Formula & Case & Functional & Remark & Reaction energy ΔE for taking up the ligand [eV] \\
\hline
HfF$_4$(-111) & reaction Hf(C2H5)3* + F* + Zn(C2H5)2(g) → Hf(C2H5)4* + ZnF(C2H5)(g) at a top Hf atom (originally bonded to 6 F), cell area 1.78 nm² & HSE06-D3(BJ)//r²SCAN+rVV10 & not checked against measurements & 1.68 \\